{"compound": "cubic PtMgLiSb", "space_group": "F-43m", "method": "LDA (VWN)", "density of states within about 0.2 eV of the Fermi level [states/eV per atom]": 0.130}
{"compound": "C18H16N2O4", "space_group": "P-1", "method": "PET-OMat-S+D3(BJ) (machine-learned potential)", "remark": "without LO-TO splitting", "highest zone-center phonon frequency [cm-1]": 3147}
{"compound": "monoclinic HfAg2Se3", "space_group": "C2/m", "system": "external pressure of 1 GPa", "method": "DFT (r2SCAN)", "longest distance from Hf to its first shell of neighbours [Å]": 3.232, "change in volume [%]": -2.668}
{"compound": "cubic MgNi7", "space_group": "Fm-3m", "system": "ε_biax = -1% in the (001) plane", "method": "PBEsol+DMFT", "largest lasting moment of a d shell in the paramagnet [μB]": 0.259, "largest instantaneous moment of a d shell [μB]": 1.027, "mass enhancement of the quasiparticles": 2.118}
{"compound": "orthorhombic Ga3In3PSb5", "space_group": "Pmm2", "method": "PET-MAD-S 1.6 (machine-learned potential)", "remark": "doubtful: it relaxed to a cell whose proportions differ from the given one's by over 8%", "volume [Å³/atom]": 24.7}
{"compound": "YCo2As2", "space_group": "I4/mmm", "method": "hybrid DFT (HSE06)", "calculated band gap [eV]": 0.00}
{"compound": "CBr4", "space_group": "C2/c", "system": "at 8 GPa", "method": "HSE06+D3", "mean electron effective mass [m_e]": 1.22}
{"compound": "monoclinic GaInBa2O5", "space_group": "Cm", "system": "ε_biax = +1% in the (001) plane", "method": "DFT (r2SCAN)", "lattice constant a [Å]": 11.48, "lattice constant b [Å]": 4.271, "lattice constant c [Å]": 6.230, "density [g/cm³]": 6.104, "mean distance to the nearest neighbour [Å]": 2.102, "shortest distance from Ga to its first shell of neighbours [Å]": 1.829}
{"compound": "monoclinic KBrCl6", "space_group": "C2/m", "method": "DFT (r2SCAN)", "volume [Å³/atom]": 31.6}
{"compound": "SnGeSb4Se8", "system": "sheet", "method": "DFT (LDA)", "formation energy [eV/atom]": -0.22}
{"compound": "trigonal MnLiTl2H6", "space_group": "P-3m1", "method": "DFT (LDA)", "formation energy [eV/atom]": 0.01}
{"compound": "Ni2AuSn4", "space_group": "R-3m", "system": "at 8 GPa", "method": "DFT (r2SCAN)", "density of states within about 0.2 eV of the Fermi level [states/eV per atom]": 0.298}
{"compound": "cubic Hf3N4", "system": "+2.4% axial strain along [111] at fixed cross-section", "method": "hybrid DFT (HSE06)", "mean distance to the nearest neighbour [Å]": 2.190, "shortest distance from Hf to its first shell of neighbours [Å]": 2.189, "longest distance from Hf to its first shell of neighbours [Å]": 2.540}
{"compound": "triclinic IFCl2", "space_group": "P-1", "method": "vdW-DF-C09", "bulk modulus [GPa]": 18}
{"compound": "trigonal Ga2In4Se5S", "space_group": "P3m1", "system": "-2.4% strain applied along the [1-100] axis", "method": "HSE06+D3", "remark": "doubtful: the cell may not be fully relaxed", "mean electron effective mass [m_e]": 0.16}
{"compound": "rhombohedral Cd6HgS7", "space_group": "R3m", "method": "hybrid DFT (HSE06)", "calculated band gap [eV]": 1.64}